DFT results

compound & system & functional & remark & result \\
\hline
amorphous Si3N4 & reaction Si-N + HCl → Si-Cl + H-N of one molecule with one Si-N bond, lowest found in a search over such bonds & rev-vdW-DF2 on r²SCAN+rVV10 geometries & the same calculation in r2SCAN+rVV10 missed its lab check on reaction energies; a learned potential made the glass; the attacked bond doesn't fully break & energy of the product minus that of the free molecule plus the empty glass -0.08 eV \\
OH-terminated amorphous SiO₂ (4.1 OH nm⁻²) & reaction O-[C2H6ClSi]* + MoCl5 → O-MoCl4* + [C2H6ClSi]Cl at a full inhibitor layer of dichlorodimethylsilane (bound by SiMe2Cl2 + H* → SiC2H6Cl* + HCl; 2.8 per nm²), less one molecule per cell,, 1.45 nm² cell & r²SCAN+rVV10 & not checked against measurements; one patch of a glass that a learned potential made; the slab has a lower form & reaction energy to the adsorbed products, relative to the separated reactants 0.12 eV; ΔE, separated reactants → separated products -0.01 eV \\
(100) face of MgO with no preadsorbed species & etch step Br2(g) → Br (on 1 Mg) + Br (on 1 O) (Br2 breaking its Br-Br bond), 1.41 nm² cell & rev-vdW-DF2//r²SCAN+rVV10 & not checked against measurements; the product is barely a minimum & ΔE (separated reactants → product) 0.33 eV \\
SiCl₃OCH₃(ads) → SiCl₂OCH₃(ads) + Cl(ads) on Si-terminated NbSi₂(101̄2) & - & r²SCAN+rVV10//rev-vdW-DF2 & not checked against measurements & reaction energy with each species adsorbed separately -1.47 eV \\
CH₃OH(ads) → CH₂OH(ads) + H(ads) on Al-terminated RuAl(100) & - & optB88-vdW//rev-vdW-DF2 & not checked against measurements & reaction energy with each species adsorbed separately -0.18 eV \\
Si₃H₈* dissociation to SiH₃SiHSiH₃* and H* on the Ni/Si-terminated NiSi(111) surface with 2.6 preadsorbed Si atoms per nm² & 1.16 nm² cell & rev-vdW-DF2 & not checked against measurements & reaction energy with each species adsorbed separately -0.84 eV \\
the reaction SiF2CH3* → SiFCH3* + F* on Si-terminated C54-TiSi2(111) & - & r²SCAN+rVV10//rev-vdW-DF2 & not checked against measurements & reaction energy with each species adsorbed separately 0.31 eV \\
the reaction AlHCl2* → AlCl2* + H* on Ru(0001) & - & optB88-vdW//rev-vdW-DF2 & this method puts whole depositions too far uphill & reaction energy with each species adsorbed separately 0.06 eV \\
OH-terminated amorphous HfO₂ (6.7 OH nm⁻²) & reaction [C6H5S]* + HfCl4 → Cl* + [C6H5S]HfCl3 at a full inhibitor layer of benzenethiol (bound by PhSH + OH* → C6H5S* + H2O; 4.2 per nm²), less one molecule per cell,, 1.19 nm² cell & r²SCAN+rVV10 & not checked against measurements; one patch of a glass that a learned potential made & ΔE, separated reactants → separated products 0.11 eV \\
Ta(NH₃)Br₄* dissociation to Ta(NH₃)Br₃* + Br* over ε-TaN(101̄1) with N termination & - & optB88-vdW//rev-vdW-DF2 & this method puts whole depositions too far uphill & reaction energy with each species adsorbed separately -1.22 eV \\
surface step Rh(CH₂CHCHCH₂)* + O* → Rh* + CH₂CHCHCH₂O* on the Rh(111) surface & - & RPBE//rev-vdW-DF2 & this method puts whole depositions too far uphill & reaction energy with each species adsorbed separately 0.91 eV \\
elementary step CH₂C(O)CHNCH₂O* + O* → CH₂C(O)CHNCHO* + OH* on Cu(111) & - & r²SCAN+rVV10//rev-vdW-DF2 & not checked against measurements & reaction energy with each species adsorbed separately -0.68 eV \\